Within r2SCAN, a sheet of GeSSe in P2/m (5 layers) is found to have an ionization potential (IP) of 5.9 eV. Within LDA, the (100) facet of theta-Al$_{2}$O$_{3}$ (film thickness 11.6 Å) is found to have an ionization potential (IP) of 7.3 eV.